Simulation summary

## orthorhombic KCaF3 (Pnma, no. 62)
DFT (r2SCAN) results
band gap E_g neglecting spin-orbit coupling (r2SCAN): 7.66 eV
measured: band gap = 10.86 eV

## Na2Pa2O5Cl2 (I4/mmm)
DFT (r2SCAN) results
band gap E_g neglecting spin-orbit coupling (r2SCAN): 3.11 eV